DFT results

With HSE, we obtain for a vanadium substitutional on Si neighboring H in an interstitial position in 4H-SiC (Si(h) site, total magnetization 2 μ_B (q = 0) and 1 μ_B (q = -1), metastable structure at q = 0) (remark: a lower electronic state was found; other motions may carry the capture; the carrier moves to other atoms on the way, and a lower barrier may exist; one vibration describes it poorly; such barriers missed their lab check, and real ones can be far lower) a nonradiative hole capture barrier in the Marcus approximation, charge state -1 before capture of 0.03 eV. Calculations on a Si substitutional on Hf neighboring H in an interstitial position in monoclinic HfO$_2$ (P2$_1$/c, #14) (total magnetic moment 0 μB for q = +1 and 1 μB for q = 0) with r²SCAN (remark: one charge is never the lowest (negative U); one vibration describes it poorly; the host also self-traps holes; from an extrapolated curve; such barriers missed their lab check, and real ones can be far lower) yield a nonradiative hole capture barrier in the Marcus approximation, charge state 0 before capture of 0.16 eV.